With PET-OMAD-S (machine-learned potential), we obtain for GeHfSi3Ti3 [Pm] a ΔH_f of -0.81 eV/atom.

Calculations on Ga8Te2Se3S3 [Cm] with PET-OMat-S+D3(BJ) (machine-learned potential) yield a ΔH_f of -0.52 eV/atom.

Calculations on zirconium(IV) silicate (ZrSiO4) [Cmmm] with DFT-PBEsol yield a ΔH_f of -2.97 eV/atom. Experimentally, ZrSiO4 (zircon, I41/amd) has a formation enthalpy of -2033.4 kJ/mol.

Calculations on O8ReSb2Ta [I-4] with DFT-PBE yield a ΔH_f of -1.58 eV/atom.

With DFT-r2SCAN, we obtain for Ge2NiPt3Si2 [Pm] (remark: doubtful: it includes the strain energy of another functional's geometry) a ΔH_f of -0.52 eV/atom.

With rev-vdW-DF2, we obtain for Mo3SSe5 [P3m1] a ΔH_f of -0.51 eV/atom.

Calculations on TaAgCo2 [P4/mmm] with SevenNet-0 (machine-learned potential) yield a ΔH_f of 0.18 eV/atom.

Calculations on AlGaO3 [R3m] with DFT-PBE (remark: doubtful: it includes the strain energy of another functional's geometry) yield a ΔH_f of -2.28 eV/atom.